NiCl adsorbed on Si-terminated NiSi2(111) precovered with 15.6 Si per nm², 1.15 nm² cell by r2SCAN+rVV10//rev-vdW-DF2 (remark: the same calculation in rev-vdW-DF2 missed its lab check on clean surfaces; an adsorbed state may be short-lived) → formation energy (against Ni(s), HCl(g) and H2(g)) -1.00 eV, change in adsorption energy from the clean surface (positive if weaker) 0.41 eV
NH2NH adsorbed on Mo(110) precovered with 2.3 (EtCp) per nm², 1.75 nm² cell by RPBE//rev-vdW-DF2 (remark: the same calculation in rev-vdW-DF2 missed its lab check on clean surfaces) → formation energy (against NH3(g) and H2(g)) 1.79 eV
Rh(CH2CHCHCH)Cp adsorbed on Rh(100) by RPBE//rev-vdW-DF2 (remark: the same calculation in rev-vdW-DF2 missed its lab check; an adsorbate's ring lies on the surface, and has nearly left its metal) → formation energy (against Rh(s), CH4(g) and H2(g)) 10.73 eV
an interstitial O2 molecule in amorphous In-Ga oxide (In:Ga = 3:1), at a site beside a void where it rests at charge 0 as a triplet O2 molecule, with O bonded to no metal, and O bonded to no metal, Fermi level at the conduction band minimum, against O2 gas by HSE (remark: a learned potential made the glass; not checked against measurements, and a related check on crystals missed; without dispersion; one site in one model) → formation energy (charge 0) 1.63 eV, formation energy (charge -1) 1.23 eV, formation energy (charge -2) 1.04 eV